DFT results

Q: What does GGA-PBEsol give for Al diffusion along the coincidence interface of Cu(111) with N-terminated WC-type TaN(0001) (matched at 4:3 surface cells, rotated by 30°, TaN strained by -0.6% and -0.6%) (remark: the same calculation in r2SCAN missed its lab check; an idealized interface)?
A: The ΔE_seg (reference: most stable solute site in bulk Cu, negative = segregation favored) is -0.69 eV.